Computed values

Formula; Space group; System; Functional; Remark; Result
Pb2Sn4Se3Te3; P2/m; -2.4% biaxial strain in the (001) plane; LAK; -; mean atomic volume 32.0 A^3/atom
HfVSe4; Pc; -; DFT-LDA; doubtful: it includes the strain energy of another functional's geometry; heat of formation -0.86 eV/atom
CoSiV; F-43m; +1% equibiaxial strain in (001); r2SCAN meta-GGA; without LO-TO splitting; highest-frequency Γ mode without LO–TO splitting 373 1/cm
BaPd2; Fd-3m; with the lattice vectors of CaPd2; RPBE; -; calculated Eg 0.00 eV
TaW6; Fmmm; -1% biaxial strain in the (010) plane; GFN1-xTB (tight binding); -; "elastic strain energy 6.931 meV per atom; average in-plane stress (tensile positive) -6.772 GPa"
CGe2Se6; C222; under 1.5 GPa pressure; DFT-LDA; -; mean atomic volume 28.5 A^3/atom
ordered W0.75Mo0.25Si2; C2/m; under 2.5 GPa pressure; revTPSS; -; average DOS within approximately ±0.4 eV of the Fermi level 0.115 states/eV per atom
Al2Si2Sr; P-3m1; under 3 GPa pressure; PET-OMAD-S (machine-learned potential); -; mean atomic volume 21.1 A^3/atom
PdFeCo3Ni3; P4mm; -; MACE-MPA-0 (machine-learned potential); -; heat of formation 0.02 eV/atom
Cd6STe6Zn; Cm; (100) in-plane biaxial strain of +1%, no out-of-plane cell relaxation; HSE06@PBE; -; calculated minimum direct band gap 1.366 eV
Al2GaN3; P3m1; ordered, space group P3m1, 17% unlike pairs; PBE+D3(BJ); doubtful: it includes the strain energy of another functional's geometry; heat of formation -1.30 eV/atom
Sc2SeTe2; -; two-dimensional (2D) nanosheet, uniaxial strain of +1% in the sheet plane, transverse to the shortest primitive vector; DFT (PBE); -; "mh* (harmonic average over directions) 0.192 m0; elastic strain energy 0.442 meV per atom; 2D uniaxial stress σ (positive in tension) 0.674 N/m"